First-principles data

The La(Zr)–H(i) center in ordered Hf0.5Zr0.5O2 (No. 7) (polar orthorhombic phase, Hf and Zr in alternate (001) planes, charge -2) was studied in r²SCAN (remark: such values missed their lab check), where its initial-state chemical shift of the oxygen 1s binding energy, referenced to the perfect lattice, for the atom with the higher value of 2 distinct kinds lying 3.1 Å from the centre of the defect equals -0.16 eV, its O 1s BE shift vs. the defect-free crystal in the initial-state approximation (single atom 3.3 Å from the defect centre, 3rd highest in value of 3 environments at this distance) equals -0.49 eV, its O 1s BE shift vs. defect-free bulk in the initial-state approximation (single atom 3.3 Å from the defect centre, 2nd highest in value of 3 environments at this distance) equals -0.43 eV, its initial-state O 1s ΔBE referenced to the defect-free host (1 atom, distance to defect center 3.3 Å, algebraic maximum over 3 nonequivalent sites at that distance) equals -0.33 eV, its O 1s binding energy shift relative to defect-free bulk in the initial-state approximation (single atom 3.4 Å from the defect centre) equals -0.11 eV and its O 1s binding energy shift relative to defect-free bulk in the initial-state approximation (single atom 3.5 Å from the defect centre) equals -0.55 eV.